Computed values

| Formula | Symmetry | System | Functional | Result |
|---|---|---|---|---|
| wurtzite InP | P63mc | Mg on In's site | the study of a defect (r2SCAN, against HSE06's band edges) | E_f(defect) at EF = (EV + EC)/2 for the most favorable chemical potentials 0.47 eV |
| double perovskite Sr2YTaO6 | - | - | HSE06 | net magnetization 0.00 μ_B/atom |